K2AgBSe4 (P-1) was studied in r²SCAN+rVV10, where its density ρ equals 4.10 g/cm3, its formation energy ΔEcp relative to the most competing phases equals 57 meV atom⁻¹ and its crystal binding energy relative to isolated atoms equals 3.43 eV atom⁻¹.
Within r2SCAN meta-GGA, RbPd2AuO4 (I4/mmm) (no spin) is found to have a formation energy of -0.59 eV atom⁻¹.
ScFe6Ga6 (Immm) was studied in DFT (PBE), where its density ρ equals 7.34 g/cm3, its crystal binding energy relative to isolated atoms equals 4.11 eV atom⁻¹ and its DOS at the Fermi level equals 0.58 per eV per atom.
InAlO3 (P63/mmc) was studied in r2SCAN meta-GGA, where its optical dielectric constant calculated with r2SCAN equals 3.63.
Within r²SCAN+rVV10, triclinic NaH3S2O8 (P1, #1) is found to have a formation energy of -1.43 eV atom⁻¹.
cubic Hg3CuTe4 (P-43m, #215) was studied in r2SCAN meta-GGA, where its density ρ equals 7.56 g/cm3, its formation energy ΔEcp relative to the most competing phases equals 21 meV atom⁻¹, its crystal binding energy relative to isolated atoms equals 1.94 eV atom⁻¹ and its DOS at the Fermi level equals 0.40 per eV per atom.
Within r²SCAN+rVV10, orthorhombic Bi3Zn2Na3 (Cmcm, #63) is found to have a formation energy of -0.27 eV atom⁻¹.
IrAsTe (Pmn21) was studied in r²SCAN+D4, where its magnetic moment per atom equals 0.00 μB/atom.